First-principles data

the reaction CO* → C* + O* on Ni/Si-terminated NiSi(111) precovered with 13.0 Si per nm², 1.16 nm² cell / rev-vdW-DF2 (remark: the surface itself rearranges) / C-O distance in the transition state (breaking bond): 1.72 Å / magnitude of the transition state's imaginary frequency (rigid slab): 218 cm-1 / net Bader charge on the adsorbate in the transition state: -2.99 e / zero-point correction to the forward barrier: -0.04 eV